Calculated properties

amorphous InGaZnO4 with a low mass density of 4.75 g cm⁻³, Ga atom (bonded to 4 O; 2.04 Å from the defect) at an O vacancy (charge +2; the missing O was bonded to 2 In and 1 Ga; nearest metals Ga at 2.0 Å, In at 2.4 Å, Zn at 2.8 Å, Ga at 2.8 Å and In at 2.8 Å); HSE06 on r²SCAN geometries (remark: such values missed their lab check; a learned potential made the glass; includes a lasting rearrangement of the glass); ⁷¹Ga quadrupole coupling C_Q (eQV_zz/h) -10.5 MHz
amorphous In-Ga-Zn oxide (In:Ga:Zn = 3:1:2), Ga atom (bonded to 5 O at 1.82 to 2.12 Å), defect-free, quenched sample 1; r²SCAN with semicore states (remark: such values missed their lab check; a learned potential made the glass); ⁷¹Ga quadrupole coupling C_Q (eQV_zz/h) -19.0 MHz
In-Ga-Zn oxide (amorphous, 2:2:1 metal atomic ratio), Ga atom (bonded to 4 O at 1.81 to 1.86 Å), no defects, quench #1; HSE06 on r²SCAN geometries (remark: such values missed their lab check; a learned potential made the glass; the sign means little, as η is near 1); ⁷¹Ga quadrupole coupling C_Q (eQV_zz/h) -18.8 MHz
amorphous In-Ga-Zn oxide (In:Ga:Zn = 1:3:2), Ga atom (bonded to 4 O; 2.43 Å from the defect) at interstitial H (charge -1; as H on metal; nearest metals Zn at 1.6 Å, In at 2.1 Å, Ga at 2.4 Å, Ga at 3.1 Å and Ga at 3.2 Å); LAK on r²SCAN geometries (remark: such values missed their lab check; a learned potential made the glass; usually not the lowest form at this charge; includes a lasting rearrangement of the glass); ⁷¹Ga quadrupole coupling C_Q (eQV_zz/h) -11.4 MHz
amorphous Ga-Zn oxide (Ga:Zn = 2:1), Ga atom (bonded to 6 O; 2.93 Å from the defect) at interstitial H (charge -1; as a hydroxyl; nearest metals Zn at 2.4 Å, Zn at 2.5 Å, Zn at 2.6 Å, Zn at 2.8 Å and Ga at 2.8 Å); r2SCAN (remark: such values missed their lab check; a learned potential made the glass; metals trap two of the electrons, and in HSE06 such forms are almost never as stable as charge +1; includes a lasting rearrangement of the glass); ⁷¹Ga quadrupole coupling C_Q (eQV_zz/h) -14.2 MHz; quadrupolar asymmetry parameter ηQ 0.35
a-GaZnO (Ga:Zn = 5:1), Ga atom (bonded to 5 O; 1.96 Å from the defect) at an O vacancy (charge +2; the missing O was bonded to 2 Ga and 1 Zn; nearest metals Ga at 2.0 Å, Zn at 2.4 Å, Ga at 2.9 Å, Ga at 3.0 Å and Ga at 3.1 Å); HSE06 on r²SCAN geometries (remark: such values missed their lab check; a learned potential made the glass; includes a lasting rearrangement of the glass); ⁷¹Ga quadrupole coupling C_Q (eQV_zz/h) -14.5 MHz
a-GaZnO (Ga:Zn = 1:1), Ga atom (bonded to 4 O at 1.84 to 1.87 Å), no defects, quench #1; r²SCAN with semicore states (remark: such values missed their lab check; a learned potential made the glass); ⁷¹Ga quadrupole coupling C_Q (eQV_zz/h) 14.0 MHz
In-Ga-Zn oxide (amorphous, 1:1:4 metal atomic ratio), Ga atom (bonded to 5 O; 3.82 Å from the defect) at an O vacancy holding one H (charge -1; as H on metal; the missing O was bonded to 1 Ga and 2 Zn; nearest metals Zn at 1.6 Å, Zn at 1.7 Å, Zn at 2.1 Å, Zn at 2.2 Å and Zn at 3.3 Å); HSE06 on r²SCAN geometries (remark: such values missed their lab check; a learned potential made the glass; it may ionize in a larger cell; metals trap two of the electrons, and in HSE06 such forms are almost never as stable as charge +1; includes a lasting rearrangement of the glass); ⁷¹Ga quadrupole coupling C_Q (eQV_zz/h) 11.5 MHz
amorphous Ga2O3, Ga atom (bonded to 6 O; to 5 O without the defect; 1.68 Å from the defect) at an O vacancy (charge +2; the missing O was bonded to 3 Ga; nearest metals Ga at 1.7 Å, Ga at 2.0 Å, Ga at 2.0 Å, Ga at 3.0 Å and Ga at 3.5 Å); r2SCAN (remark: such values missed their lab check; a learned potential made the glass; includes a lasting rearrangement of the glass); ⁷¹Ga quadrupole coupling C_Q (eQV_zz/h) -25.8 MHz; quadrupolar asymmetry parameter ηQ 0.69
In-Ga-Zn oxide (amorphous, 2:3:1 metal atomic ratio), Ga atom (bonded to 4 O; 3.55 Å from the defect) at an O vacancy (charge 0; the missing O was bonded to 1 In and 2 Ga; nearest metals Ga at 1.5 Å, Ga at 1.5 Å, In at 2.3 Å, Ga at 2.7 Å and Ga at 3.5 Å); LAK on r²SCAN geometries (remark: such values missed their lab check; a learned potential made the glass); ⁷¹Ga quadrupole coupling C_Q (eQV_zz/h) -23.1 MHz
In-Ga-Zn oxide (amorphous, 3:2:1 metal atomic ratio), Ga atom (bonded to 5 O at 1.83 to 2.16 Å), no defects, quench #1; r2SCAN (remark: such values missed their lab check; a learned potential made the glass; the sign means little, as η is near 1); ⁷¹Ga quadrupole coupling C_Q (eQV_zz/h) 17.2 MHz; quadrupolar asymmetry parameter ηQ 0.96
In-Ga-Zn oxide (amorphous, 1:2:1 metal atomic ratio), Ga atom (bonded to 4 O; 2.12 Å from the defect) at an O vacancy (charge +2; the missing O was bonded to 1 In and 2 Ga; nearest metals In at 1.8 Å, Ga at 2.1 Å, Ga at 2.9 Å, Zn at 3.2 Å and Ga at 3.3 Å); LAK on r²SCAN geometries (remark: such values missed their lab check; a learned potential made the glass); ⁷¹Ga quadrupole coupling C_Q (eQV_zz/h) 22.2 MHz
a-InGaO (In:Ga = 1:1), Ga atom (bonded to 4 O; 3.07 Å from the defect) at interstitial H (charge +1; as a hydroxyl; nearest metals Ga at 2.4 Å, Ga at 2.5 Å, In at 2.5 Å, In at 2.6 Å and Ga at 3.1 Å); LAK on r²SCAN geometries (remark: such values missed their lab check; a learned potential made the glass); ⁷¹Ga quadrupole coupling C_Q (eQV_zz/h) 25.1 MHz
amorphous In-Ga-Zn oxide (In:Ga:Zn = 1:3:6), Ga atom (bonded to 4 O; 3.20 Å from the defect) at interstitial H (charge -1; as a hydroxyl; nearest metals Ga at 2.4 Å, Zn at 2.5 Å, Zn at 2.6 Å, Zn at 2.7 Å and Ga at 2.9 Å); LAK on r²SCAN geometries (remark: such values missed their lab check; a learned potential made the glass; metals trap two of the electrons, and in HSE06 such forms are almost never as stable as charge +1; includes a lasting rearrangement of the glass); ⁷¹Ga quadrupole coupling C_Q (eQV_zz/h) -14.8 MHz
In-Ga-Zn oxide (amorphous, 3:1:1 metal atomic ratio), Ga atom (bonded to 4 O at 1.82 to 1.87 Å), no defects, quench #3; HSE06 on r²SCAN geometries (remark: such values missed their lab check; a learned potential made the glass); ⁷¹Ga quadrupole coupling C_Q (eQV_zz/h) -12.0 MHz
a-InGaO (In:Ga = 1:2), Ga atom (bonded to 6 O; 3.93 Å from the defect) at interstitial H (charge -1; as a hydroxyl; nearest metals Ga at 2.5 Å, In at 2.6 Å, Ga at 2.6 Å, In at 2.8 Å and Ga at 2.9 Å); HSE06 on r²SCAN geometries (remark: such values missed their lab check; a learned potential made the glass; metals trap two of the electrons, and in HSE06 such forms are almost never as stable as charge +1; includes a lasting rearrangement of the glass); ⁷¹Ga quadrupole coupling C_Q (eQV_zz/h) 9.3 MHz